Simulation summary

N2H4* → NH2NH* + H* on Mo(321) precovered with 3.0 (CH3)3CN/nm², 1.67 nm² cell
functional: RPBE//rev-vdW-DF2
remark: the layer has a lower arrangement that the search missed; the search may have missed a lower arrangement of the layer; any barrier to entering the layer is left out
transition-state energy referenced to the vapor-phase reactant: 0.16 eV

surface reaction N2H4(ads) → 2 NH2(ads) on Ru(0001) with C2H5 preadsorbed at a coverage of 5.9 nm⁻², 1.02 nm² cell
functional: optB88-vdW//rev-vdW-DF2
remark: the same calculation in rev-vdW-DF2 missed its lab check on clean surfaces' barriers; any barrier to entering the layer is left out
transition-state energy referenced to the vapor-phase reactant: -0.26 eV

reaction Ir(MeCp)(chd)* → Ir(cyclo[C(CH2)CHCHCHCH])(chd)* + H* on Ir(100), chd: 1,3-cyclohexadiene
functional: RPBE//rev-vdW-DF2
transition-state energy referenced to the vapor-phase reactant: -1.01 eV

the reaction Rh(EtCp)(chd)* → Rh(cyclo[CH2CHCHCHCHCH])(EtCp)* + H* on Rh(111) precovered with 1.3 (EtCp) per nm², 1.57 nm² cell, chd: 1,3-cyclohexadiene
functional: optB88-vdW//rev-vdW-DF2
remark: the same calculation in rev-vdW-DF2 missed its lab check on clean surfaces' barriers; any barrier to entering the layer is left out
transition-state energy referenced to the vapor-phase reactant: -0.59 eV